MgSiAsP (space group #5), C2 ordered phase by SevenNet-0 (machine-learned potential) → E_form -0.38 eV atom⁻¹
SnSeTe (space group #12), +0.5% (100) biaxial strain by PBEsol → atomic volume 27.4 Å3/atom
Mg2C3 (space group Pnnm) by AM05 → onset energy of strong light absorption (abs. coeff. 10/μm) 2.938 eV, R(589 nm) 23.76 %, index of refraction at 589 nm 2.902, k at 589 nm 0.000, index of refraction at 193 nm 1.829, k at 193 nm 0.796
Fe3Au5 (space group #10) by r2SCAN (remark: not the ground state) → net magnetic moment μ 0.00 μB/atom
Nb2VPt (space group #131), AFM, alternating (001) planes by HSEsol → calculated VBM–CBM gap 0.00 eV
ScPb2TaO6 (space group #127), -2% strain applied along the [100] axis by sX-LDA → calculated minimum direct band gap 2.372 eV
HfTiNi2Si2 (space group #160) by MACE-MPA-0+D3(BJ) (machine-learned potential) → E_form -0.77 eV atom⁻¹
C2H4P4 (space group #9) by rVV10 → mean first-shell distance ⟨R⟩ for the P site 1.974 Å
MgAl10O16 (space group #160), +1.6% strain applied along the [1-100] axis by HSE06 → atomic volume 9.3 Å3/atom
Ti6AlSn (space group #25) by r2SCAN → E_form -0.30 eV atom⁻¹
NiCoSi (space group #129) by MACE-MPA-0 (machine-learned potential) → VRH shear modulus G 38.54 GPa, E_VRH 108.1 GPa, C11 213.7 GPa, C12 144.2 GPa, C13 158.1 GPa, C33 360.6 GPa
CoNi2Pd (space group #123), -2% (001) biaxial strain by PBEsol → density of states N(E) averaged over approximately EF ± 0.2 eV 1.045 states/eV per atom, mean Fermi velocity ⟨vF⟩ 3.338 10⁵ m/s, spin polarisation in the vicinity of the Fermi level -63.46 %, maximum site-projected spin moment 1.740 μ_B, magnetocrystalline anisotropy energy (positive for an easy axis) -0.030 meV/atom, MAE per unit volume (positive for easy-axis anisotropy) -0.419 MJ/m³
Sr2InBi5 (space group #65), sheared by +6.75% between the [100] and [010] axes by HISS (remark: doubtful: it relaxed to a cell whose proportions differ from the given one's by over 8%) → density of states N(E) averaged over approximately EF ± 0.2 eV 0.429 states/eV per atom, elastic strain energy 13.73 meV/atom, τ_shear 2.090 GPa
TaWMoS6 (space group Cm), +1% biaxial strain in the (001) plane by r²SCAN+D3(BJ) → atomic volume 18.6 Å3/atom
NbTaCo3Ir (space group #160) by r2SCAN (remark: doubtful; without LO-TO splitting) → maximum zone-center phonon frequency (no LO-TO splitting) 353 cm-1
Zn2AlNS2 (space group #36) by TASK (remark: doubtful) → me* 0.41 m_0
C2H4N2O2 (space group P21/c) by evGW0@r²SCAN → calculated minimum direct band gap 6.699 eV
MnP-type vanadium monosulfide, +1.6% strain applied along the [100] axis by PBEsol → density of states N(E) averaged over approximately EF ± 0.2 eV 0.908 states/eV per atom, elastic strain energy 1.226 meV/atom, uniaxial stress σ (positive in tension) 1.932 GPa
Hf8V3CrIr4 (space group Pm-3m) by PET-OMat-S (machine-learned potential) → lowest zone-center optical phonon frequency (negative if imaginary) 83.57 cm-1
CoPtNi4 (space group #6) by PBEsol → E_form -0.01 eV atom⁻¹
VAg4 (space group C2/m) by r2SCAN → atomic volume 17.0 Å3/atom
Cs2PdS2 (space group #71) by r2SCAN (remark: doubtful) → me* 1.43 m_0
CoCrF6 (space group #148) by r2SCAN → net magnetic moment μ 0.12 μB/atom
MnVSe3 (space group P21/m), +2.25% biaxial strain in the (001) plane by r²SCAN+rVV10 → first-shell Mn bond distance (max.) 2.604 Å, out-of-plane strain ε⊥ for the (001) orientation -1.152 %